Simulation summary

Formula	Space group	Functional	Volume per atom [Å³/atom]
Ti$_{2}$Mo$_{2}$CN$_{3}$	P3m1	DFT (PBE)	10.1